First-principles data

According to DFT (r2SCAN), LaAlSn2 (P4/mmm) (remark: metallic, and in good metals electrons carry most of the heat) has a bulk over shear modulus of 1.81, a longitudinal sound speed of 4.03 km/s, a transverse sound speed of 2.28 km/s, a mean sound speed of 2.53 km/s, a Debye temperature of 255 K and a minimum lattice thermal conductivity of 0.55 W/(m K).
According to DFT (r2SCAN), Ti5VGa2 (No. 115) (remark: metallic, and in good metals electrons carry most of the heat) has a bulk over shear modulus of 1.84, a longitudinal sound speed of 6.07 km/s, a transverse sound speed of 3.41 km/s, a mean sound speed of 3.79 km/s, a Debye temperature of 449 K and a minimum lattice thermal conductivity of 1.1 W/(m K).
At the r2SCAN+rVV10 level, Zr2TaTe6 (No. 12) (remark: metallic, and in good metals electrons carry most of the heat) shows a bulk over shear modulus of 1.39, a longitudinal sound speed of 2.89 km/s, a transverse sound speed of 1.75 km/s, a mean sound speed of 1.93 km/s, a Debye temperature of 186 K and a minimum lattice thermal conductivity of 0.37 W/(m K).
At the DFT (r2SCAN) level, Mg2Rh5B4 (No. 69) (remark: metallic, and in good metals electrons carry most of the heat) shows a bulk over shear modulus of 2.28, a longitudinal sound speed of 6.28 km/s, a transverse sound speed of 3.31 km/s, a mean sound speed of 3.70 km/s, a Debye temperature of 470 K and a minimum lattice thermal conductivity of 1.3 W/(m K).
At the DFT (r2SCAN) level, Dy2GeO5 (No. 15) shows a bulk over shear modulus of 1.41, a longitudinal sound speed of 4.60 km/s, a transverse sound speed of 2.77 km/s, a mean sound speed of 3.07 km/s, a Debye temperature of 379 K and a minimum lattice thermal conductivity of 0.97 W/(m K).
At the DFT (r2SCAN) level, CaIrSiN (P4/nmm) (remark: metallic, and in good metals electrons carry most of the heat) shows a bulk over shear modulus of 2.02, a longitudinal sound speed of 5.70 km/s, a transverse sound speed of 3.11 km/s, a mean sound speed of 3.47 km/s, a Debye temperature of 411 K and a minimum lattice thermal conductivity of 1.1 W/(m K).
According to r2SCAN+U, Ni2Fe3Nb(PO4)6 (No. 146) has a bulk over shear modulus of 2.38, a longitudinal sound speed of 7.79 km/s, a transverse sound speed of 4.04 km/s, a mean sound speed of 4.53 km/s, a Debye temperature of 587 K and a minimum lattice thermal conductivity of 1.7 W/(m K).
At the r2SCAN+rVV10 level, defect chalcopyrite CdIn2Se4 (I-4) shows a bulk over shear modulus of 2.07, a longitudinal sound speed of 3.17 km/s, a transverse sound speed of 1.72 km/s, a mean sound speed of 1.92 km/s, a Debye temperature of 187 K and a minimum lattice thermal conductivity of 0.39 W/(m K).
According to DFT (r2SCAN), TaNb2As (No. 82) (remark: metallic, and in good metals electrons carry most of the heat) has a bulk over shear modulus of 2.63, a longitudinal sound speed of 5.37 km/s, a transverse sound speed of 2.70 km/s, a mean sound speed of 3.02 km/s, a Debye temperature of 348 K and a minimum lattice thermal conductivity of 0.90 W/(m K).
At the DFT (r2SCAN) level, Ti4Rh7Ge6 (Im-3m) (remark: metallic, and in good metals electrons carry most of the heat) shows a bulk over shear modulus of 2.18, a longitudinal sound speed of 5.94 km/s, a transverse sound speed of 3.17 km/s, a mean sound speed of 3.54 km/s, a Debye temperature of 428 K and a minimum lattice thermal conductivity of 1.1 W/(m K).
According to DFT (r2SCAN), IrTa(PO4)3 (No. 1) has a bulk over shear modulus of 1.47, a longitudinal sound speed of 5.04 km/s, a transverse sound speed of 3.01 km/s, a mean sound speed of 3.33 km/s, a Debye temperature of 418 K and a minimum lattice thermal conductivity of 1.1 W/(m K).
At the r2SCAN+U level, GeVMoO6 (No. 7) shows a bulk over shear modulus of 1.99, a longitudinal sound speed of 8.45 km/s, a transverse sound speed of 4.64 km/s, a mean sound speed of 5.17 km/s, a Debye temperature of 709 K and a minimum lattice thermal conductivity of 2.1 W/(m K).
According to DFT (r2SCAN), ZrIr6Si4 (No. 187) (remark: metallic, and in good metals electrons carry most of the heat) has a bulk over shear modulus of 2.58, a longitudinal sound speed of 5.41 km/s, a transverse sound speed of 2.73 km/s, a mean sound speed of 3.07 km/s, a Debye temperature of 375 K and a minimum lattice thermal conductivity of 1.0 W/(m K).
At the DFT (r2SCAN) level, La9AlSn2 (No. 123) (remark: metallic, and in good metals electrons carry most of the heat) shows a bulk over shear modulus of 1.70, a longitudinal sound speed of 3.34 km/s, a transverse sound speed of 1.92 km/s, a mean sound speed of 2.13 km/s, a Debye temperature of 200 K and a minimum lattice thermal conductivity of 0.40 W/(m K).
At the DFT (r2SCAN) level, Sc2ZnIn5 (Amm2) (remark: metallic, and in good metals electrons carry most of the heat) shows a bulk over shear modulus of 2.53, a longitudinal sound speed of 3.86 km/s, a transverse sound speed of 1.96 km/s, a mean sound speed of 2.20 km/s, a Debye temperature of 235 K and a minimum lattice thermal conductivity of 0.56 W/(m K).
According to DFT (r2SCAN), CaZr5N6 (No. 12) (remark: metallic, and in good metals electrons carry most of the heat) has a bulk over shear modulus of 1.44, a longitudinal sound speed of 8.36 km/s, a transverse sound speed of 5.02 km/s, a mean sound speed of 5.55 km/s, a Debye temperature of 716 K and a minimum lattice thermal conductivity of 1.9 W/(m K).
According to DFT (r2SCAN), Ba3Sr2Ca4Mg3Si6O24 (No. 143) has a bulk over shear modulus of 1.69, a longitudinal sound speed of 6.84 km/s, a transverse sound speed of 3.93 km/s, a mean sound speed of 4.37 km/s, a Debye temperature of 558 K and a minimum lattice thermal conductivity of 1.5 W/(m K).
According to DFT (r2SCAN), RbNaLi6Si2O8 (No. 12) has a bulk over shear modulus of 1.66, a longitudinal sound speed of 6.66 km/s, a transverse sound speed of 3.85 km/s, a mean sound speed of 4.27 km/s, a Debye temperature of 578 K and a minimum lattice thermal conductivity of 1.7 W/(m K).
At the DFT (r2SCAN) level, Zr4Al2S (No. 12) (remark: metallic, and in good metals electrons carry most of the heat) shows a bulk over shear modulus of 2.11, a longitudinal sound speed of 6.04 km/s, a transverse sound speed of 3.25 km/s, a mean sound speed of 3.63 km/s, a Debye temperature of 398 K and a minimum lattice thermal conductivity of 0.95 W/(m K).
At the DFT (r2SCAN) level, SrScPt2Zn2 (No. 164) (remark: metallic, and in good metals electrons carry most of the heat) shows a bulk over shear modulus of 3.56, a longitudinal sound speed of 3.50 km/s, a transverse sound speed of 1.58 km/s, a mean sound speed of 1.78 km/s, a Debye temperature of 194 K and a minimum lattice thermal conductivity of 0.49 W/(m K).
At the r2SCAN+rVV10 level, Ca4Se3S (P2/c) shows a bulk over shear modulus of 1.44, a longitudinal sound speed of 5.50 km/s, a transverse sound speed of 3.30 km/s, a mean sound speed of 3.65 km/s, a Debye temperature of 372 K and a minimum lattice thermal conductivity of 0.79 W/(m K).
According to DFT (r2SCAN), Ba2Sr3Mg3 (Immm) (remark: metallic, and in good metals electrons carry most of the heat) has a bulk over shear modulus of 1.41, a longitudinal sound speed of 3.11 km/s, a transverse sound speed of 1.87 km/s, a mean sound speed of 2.07 km/s, a Debye temperature of 176 K and a minimum lattice thermal conductivity of 0.31 W/(m K).
According to r2SCAN+rVV10, Ba2SeS (No. 59) has a bulk over shear modulus of 1.74, a longitudinal sound speed of 4.06 km/s, a transverse sound speed of 2.32 km/s, a mean sound speed of 2.57 km/s, a Debye temperature of 236 K and a minimum lattice thermal conductivity of 0.46 W/(m K).
According to DFT (r2SCAN), CuScS2 (No. 10) has a bulk over shear modulus of 1.88, a longitudinal sound speed of 5.89 km/s, a transverse sound speed of 3.28 km/s, a mean sound speed of 3.66 km/s, a Debye temperature of 414 K and a minimum lattice thermal conductivity of 1.0 W/(m K).